When Ba2 P1 Pd6 Sn1 (R-3m, rhombohedral) is calculated with r2SCAN, the mean interband ε2 from 800 to 2500 nm is 24.
We ran r2SCAN on Sc2Pt4GaAl (Amm2) and found that its mean interband ε2 from 800 to 2500 nm is 23.
When Bi2 Hf1 (I4/mcm, tetragonal) is calculated with r2SCAN+rVV10, the mean interband ε2 from 800 to 2500 nm is 38.
We ran r2SCAN on rock-salt ScO and found that its mean interband ε2 from 800 to 2500 nm is 2.8.